First-principles data

KPbF₂Br [Cmcm], (110)-oriented surface, 10.8-Å-thick slab
functional: LDA
computed direct gap Eg,dir: 3.762 eV